DFT results

According to ωB97X-D3(BJ), gaseous Ti(NH2)(NMe2)2⁻ (triplet, anion of: amidobis(dimethylamido)titanium) (remark: a ground state's spin is unsure; the ion is at best metastable) has a Hirshfeld charge on the Ti atom of 0.14 e, a Hirshfeld charge on the amido ligand of -0.33 e, a least positive Hirshfeld charge on one dimethylamido ligand of -0.42 e, a most positive Hirshfeld charge on one dimethylamido ligand of -0.38 e, a Hirshfeld spin population on the Ti atom of 1.79 and a Hirshfeld spin population on the amido ligand of 0.04.
At the r2SCAN level, Ga on P's site at the perfect screw dislocation in InP (F-43m) (Burgers vector 1/2⟨110⟩, line along ⟨110⟩, core structure: glide set, reconstructed with a double period, one defect per 16.7 Å of line) shows a distance from Ga to its nearest atom (at the core, charge 0) of 2.36 Å, a Löwdin charge of Ga (at the core, charge 0) of -0.03 e, a distance of its best site from the core's centre (charge 0) of 0.6 Å and an excess Voronoi volume of its best site in the clean core (charge 0) of -3.9 %.
At the optB88-vdW//rev-vdW-DF2 level, the reaction CH3C(O)CH2O* → CH2C(O)CH2O* + H* on Cu(111) (remark: not checked against measurements) shows a reaction energy (each species adsorbed separately) of 0.52 eV.
At the HSE06-D3(BJ)//r²SCAN+rVV10 level, the reaction N-H* + Hf(NEt2)4 → N-Hf(NEt2)3* + HNEt2 (first ligand exchange) on β-Si3N4(0001) with mixed NH2 (6.0 per nm²) and NH (6.0 per nm²) termination (1.50 nm² surface cell) (remark: not checked against measurements; includes a rearrangement after desorption) shows a desorption energy of the gaseous product of -0.67 eV.